Calculations on a sheet of ScTeI in P3m1 (4 layers) with r2SCAN+D3(BJ) yield a cleavage energy of 0.35 J/m².